r2SCAN predicts that the (100) surface of Mg3Cr2Al18 [Fd-3m] (ending in 4 Al over Al and, on the other side, ending in 2 Al over MgAl4) has an averaged surface energy E$_{surf}$ of 1.14 J/m2 and a mean tensile surface stress τ (in-plane average) of 2.1 N/m.
DD-RSH-CAM predicts that V$_\text{S}$ in rock-salt CdS [Fm-3m] (remark: further charges may be stable) has a double donor level (2+/+) above E$_{v}$ of 1.56 eV, a double donor level (2+/+) below E$_{c}$ of 0.01 eV, a donor level (+/0) above E$_{v}$ of 1.57 eV and a donor level (+/0) below E$_{c}$ of 0.00 eV.